crystal; space group; system; functional; remark; result; experimental value
CaMn2C2; Fddd; no spin; DFT (PBEsol); -; "a-axis lattice constant 6.063 Å; b-axis length 8.288 Å; lattice constant c 8.960 Å; crystallographic density Dx 5.133 g cm⁻³; nearest-neighbor distance averaged over all atoms 2.042 Å"; -
Bi4SSeTe4; Cm; -; rVV10; -; computed band-gap energy 0.43 eV; -
indium (In); I4/mmm, No. 139; -; optB88-vdW; -; K0 31 GPa; bulk modulus 39.3 GPa (298 K)
NaRuO3; P2_1/m, No. 11; -; r2SCAN meta-GGA; doubtful: two programs disagree under PBEsol; electron spin polarization in an energy window around EF 99.98 %; -
In2Ga5P6Sb; R3m, No. 160; -; DFT-LDA; doubtful: it includes the strain energy of another functional's geometry; formation energy -0.26 eV per atom; -
Cs2GeCl5Br; I4mm, No. 107; ε_[001] = +1.5%, uniaxial; r2SCAN meta-GGA; -; volume per atom 31.6 Å³/atom; -
Zr4SnC2Se; P-6m2, No. 187; -; MACE-MPA-0 (machine-learned potential); -; K0 147 GPa; -
Rh5Pt; P4/mmm; on the lattice of Rh5Co; r2SCAN meta-GGA; -; average DOS within approximately ±0.4 eV of the Fermi level 1.261 states/eV per atom; -
kesterite-type CZTSe; -; sheared by +3% between the [100] and [001] axes; r2SCAN meta-GGA; doubtful: the gap is so narrow that the bands may be crossed or inverted; computed band-gap energy 0.05 eV; unstrained Cu2ZnSnSe4 (I-4): band gap 1.0 eV (direct)
Ag2CdSiSe4; Pmn2_1, No. 31; -; evGW0@PBEsol; -; "computed direct band gap 1.236 eV; median optical transition energy 5.605 eV"; -
Ir2Pd2CoNi3Si4; Fmm2, No. 42; sheared by +0.75% between the [010] and [100] axes; SevenNet-l3i5 (machine-learned potential); -; "strain energy Es 0.212 meV per atom; stress in shear 0.701 GPa"; -
BaSbAs; P2_1/m, No. 11; -; MACE-MPA-0 (machine-learned potential); -; lowest zone-centre optic mode frequency (negative when imaginary) 47.71 cm⁻¹; -